Simulation summary

Compound & Case & Theory & Remark & Highest filled level relative to the polar Pca21 phase's (aligned at the anions) [eV] & Lowest empty level relative to the polar Pca21 phase's (aligned at the anions) [eV] \\
\hline
non-polar orthorhombic (Pbcn) HfO2 with Sr on 3.12% of the cation sites and Ta on 6.25% of the cation sites & stress-free, one quasi-random Hf29Ta2SrO64 cell & HSE06 on r2SCAN+rVV10 geometries & not checked against measurements & -0.28 & 0.25 \\
tetragonal (P42/nmc) ZrO2 co-doped with 3.12 at.% Sr and 6.25 at.% Nb (cation basis) & 0 GPa, Zr29Nb2SrO64 quasirandom supercell, single configuration & HSE06 on r2SCAN+rVV10 geometries & not checked against measurements & -0.15 & 0.21 \\